Calculated properties

Task: estimate the r2SCAN result for TaNbO2N2 (C2/m).
Answer: average self-force constant of Ta 426 N/m, average self-force constant of Nb 425 N/m, average self-force constant of O 212 N/m and average self-force constant of N 280 N/m

Task: estimate the r2SCAN+U result for MnO(SO4) (Pnma).
Answer: average self-force constant of Mn 421 N/m, average self-force constant of S 1140 N/m and average self-force constant of O 348 N/m

Q: What does r2SCAN+U give for Ba3Zr2VO9 (C2/m, no. 12)?
A: The average self-force constant of Ba is 109 N/m, the average self-force constant of Zr is 342 N/m, the average self-force constant of V is 300 N/m and the average self-force constant of O is 157 N/m.

Task: estimate the r2SCAN result for Zn3Ti2O7 (Cmc21, no. 36).
Answer: average self-force constant of Zn 141 N/m, average self-force constant of Ti 299 N/m and average self-force constant of O 196 N/m